Computed values

barium calcium aluminum oxide (BaCaAl4O8) in Pm, -0.75% (100) biaxial strain by HSE06 -> calculated band gap 6.06 eV
CO2 in P42/mnm by LDA (remark: doubtful: it includes the strain energy of another functional's geometry) -> formation energy -1.41 eV/atom
intermetallic Ru2AgCu3 in Amm2 by rMS-RPBEl (remark: doubtful: it includes the strain energy of another functional's geometry) -> formation energy 0.47 eV/atom
CH8N4O4Te in P-1 by vdW-DF2 -> mean electron effective mass 1.00 m_e
Ba4Hf3O10 in I4/mmm by PBEsol -> shear modulus (Hill average) 81.33 GPa, Young's modulus (Hill average) 205.9 GPa, elastic constant C11 305.0 GPa, elastic constant C12 72.53 GPa, elastic constant C13 76.15 GPa
V3Pb in Cmcm by r2SCAN+rVV10 -> calculated band gap 0.00 eV; vs observed: V3Pb (A15, Pm-3n): band gap 0 eV (a metal, no gap)
intermetallic Cu3ZnAl2 in Cmmm by SCAN+rVV10 -> calculated band gap 0.00 eV
intermetallic CrAu5 in Cmmm by r2SCAN -> net magnetic moment 0.74 μB/atom
CuC2N3 in Cmcm by TASK -> calculated smallest direct gap 2.937 eV
intermetallic TiCrIrZn in F-43m, uniaxial strain ε = -1% along [001] by rSCAN -> net magnetic moment 0.75 μB/atom
MoNbSeTe3 in P3m1, at the lattice parameters of MoVSeTe3 by rVV10 -> density of states within about 0.4 eV of the Fermi level 0.523 states/eV per atom, spin polarisation near the Fermi level -4.52 %, largest spin moment on one atom 0.332 μB
intermetallic CaLaAuCd in F-43m by PET-OMAD-S (machine-learned potential) -> shear modulus (Hill average) 22.00 GPa, Young's modulus (Hill average) 58.30 GPa, elastic constant C11 77.36 GPa, elastic constant C12 44.56 GPa, elastic constant C44 26.78 GPa, Poisson's ratio (Hill average) 0.325
CsCl-type RhAl, -2% (110) biaxial strain by AM05 -> density of states within about 0.2 eV of the Fermi level 0.301 states/eV per atom, mean Fermi velocity 5.286 10⁵ m/s
intermetallic Fe2Pt3Pd7 in C2/m, +1.8% shear deformation between [010] and [100] by vdW-DF-cx -> density of states within about 0.4 eV of the Fermi level 1.035 states/eV per atom, spin polarisation near the Fermi level -22.25 %, largest spin moment on one atom 3.214 μB
SnMo3S2Se4Te2 in P3m1 by rev-vdW-DF2 -> volume 21.9 Å³/atom
Ir3Rh5 in P4/mmm by r2SCAN -> lattice constant a 2.701 Å, lattice constant c 15.32 Å, density 16.22 g/cm³, mean distance to the nearest neighbour 2.690 Å
intermetallic SrCd2Hg6 in Immm by PBEsol -> calculated band gap 0.00 eV
Ge4S2SeTe in R3m by PET-OMat-S (machine-learned potential) -> lowest optical phonon at the zone centre (negative if imaginary) 41.78 cm⁻¹
sodium indium fluoride (Na5InF8) in C2/m, at the lattice parameters of Ag5InF8 by LDA -> calculated band gap 4.29 eV
MgSn3O4 in P4mm, at 1 GPa by rev-vdW-DF2 -> mean electron effective mass 0.44 m_e
InAl2GaAs2Sb2 in Cm by B3LYP -> onset of strong absorption (10 per μm) 2.698 eV, reflectance at 589 nm 31.38 %, refractive index at 589 nm 3.539, extinction coefficient at 589 nm 0.161, refractive index at 193 nm 1.389, extinction coefficient at 193 nm 2.833
Ta3Ni4 in I4/mmm by MACE-MPA-0 (machine-learned potential) -> elastic constant C44 89.29 GPa, Poisson's ratio (Hill average) 0.314, longitudinal speed of sound in a polycrystal 4.506 km/s, transverse speed of sound in a polycrystal 2.347 km/s, elastic Debye temperature 324.3 K
indium gallium aluminum arsenide (InGa2Al3As6) in R3 by GFN1-xTB (tight binding) -> shear modulus (Hill average) 24.10 GPa, Young's modulus (Hill average) 63.95 GPa, elastic constant C11 98.03 GPa, elastic constant C12 50.19 GPa, elastic constant C13 34.85 GPa, elastic constant C33 117.8 GPa
beryllium copper sulfide (BeCu3S4) in P-43m by PBEsol+DMFT -> calculated band gap 0.00 eV
HgBe7S6Se2 in P3m1 by r2SCAN-L -> mean electron effective mass 1.03 m_e
lutetium aluminum chloride (LuAlCl6) in C2 by r2SCAN+D3(BJ) -> formation energy -2.19 eV/atom
C10H6N4O4 in Fmmm, 1.5 GPa by rVV10 -> lowest optical phonon at the zone centre (negative if imaginary) 87.91 cm⁻¹
Ag2SiS3 in Cc by HSE06 -> calculated band gap 2.54 eV
intermetallic ScPd2Ga4 in R-3m, uniaxial strain ε = -2% along [11-20] by vdW-DF-C09 -> density of states within about 0.2 eV of the Fermi level 0.370 states/eV per atom
AuIn2 in Fm-3m, +1.5% uniaxial strain along [111] by SCAN+rVV10 -> density of states within about 0.2 eV of the Fermi level 0.284 states/eV per atom, mean Fermi velocity 12.62 10⁵ m/s, energy relative to the unstrained cell -2.207 meV/atom, uniaxial stress, positive in tension -0.201 GPa
CaLa3Ni2Si2 in P1, on the lattice of CaLa3Pt2Si2 by HSE06 -> calculated band gap 0.00 eV
Ir7Sb in Fm-3m by GFN1-xTB (tight binding) -> volume 14.2 Å³/atom